First-principles data

We ran r2SCAN+rVV10 on the (001) surface plane of LaCuBi2 in #129 and found that its surface energy is 1.01 J m⁻².
When the (20-21) surface plane of CrVN2 in #194 is calculated with r²SCAN, the surface energy is 2.79 J m⁻².
When the (11-20) surface of TiO in P-62m is calculated with r²SCAN, the surface energy is 1.86 J m⁻².
We ran r2SCAN+rVV10 on the (11-23) surface plane of MgIn3As3Te in #160 (remark: may be polar) and found that its surface energy is 0.77 J m⁻².
We ran r2SCAN+rVV10 on the (001) surface plane of Cu2HgSiTe3Se in #8 and found that its surface energy is 0.44 J m⁻².
When the (101) surface plane of Mg3Hf5O13 in #1 is calculated with r²SCAN, the surface energy is 1.51 J m⁻².
We ran r²SCAN on the (0001) surface plane of Ti2Mo2SnC3 in #194 and found that its surface energy is 1.14 J m⁻².
We ran r2SCAN+U on the (110) surface plane of La3CuO6 in #10 and found that its surface energy is 0.80 J m⁻².